DFT results

At the derived from HSE06 under pressure (with r²SCAN's cells and pressures) level, K4MgZnSn2 in Pmma, orthorhombic shows a magnitude of the HSE06 bandgap deformation potential aV of 0.19 eV.
According to derived from HSE06 under pressure (with r²SCAN's cells and pressures), KNa2Au3As2 in R-3m, rhombohedral has a magnitude of the HSE06 bandgap deformation potential aV of 4.70 eV.
According to derived from HSE06 under pressure (with r²SCAN+rVV10's cells and pressures), K2NaSe2Br in P6_3/mmc, hexagonal has a magnitude of the HSE06 bandgap deformation potential aV of 0.74 eV.